When the (001) facet of AlGaHf (space group P4/nmm, tetragonal) (d_slab = 7.0 Å) is calculated with DFT-HSE06, the work function is 4.05 eV.